Sb2Te3 [Pnma], 2D sheet, 2L by PBE+D3(BJ) -> mean nearest-neighbour (NN) spacing 2.895 angstrom, thickness between the outermost atoms 12.82 angstrom, average layer-to-layer distance 6.810 angstrom
Sn2SSe3 [Pm] by MACE-MPA-0+D3(BJ) (machine-learned potential) -> V/N 24.8 Å³ per atom
SiCO4 [C2221], N substituting for O (site 1 of 2), 6.25% N by PBE+D3(BJ) -> net spin magnetization integrated over the cell 1 μB, largest atomic spin magnetic moment 0.294 μB
ScAlO3 [R3c], (11-20)-oriented surface, 5.1 Å thick by GGA-PBE -> CBM depth below vacuum 2.57 eV